Q: What does r2SCAN on r2SCAN+rVV10 geometries give for a freestanding (011)-oriented HfO2 thin film 8 cation layers thick, cut from the ferroelectric orthorhombic Pca2_1 phase (c as the polar axis, unpassivated) (remark: not checked against measurements; it may have no barrier to the lower form; only metastable)?
A: The vacuum level at the polarization's positive face minus that at its negative face is -2.06 eV.